Simulation summary

β-H$_2$CoO$_2$, nanosheet, 2 layers
functional: rev-vdW-DF2
work function Φ: 2.24 eV

Ta$_2$NbSi$_2$(100) [P4/mbm, #127], 13.4 Å film
functional: LDA
work function Φ: 4.35 eV

Cs$_2$RbNbOF$_5$(100) [I4mm, #107], 13.3 Å film
functional: r2SCAN+D3(BJ)-ATM
work function Φ: 1.72 eV

YbAl$_3$(311) [Pm$\bar{3}$m, #221], 7.6 Å film
functional: MS-B86bl
work function Φ: 3.35 eV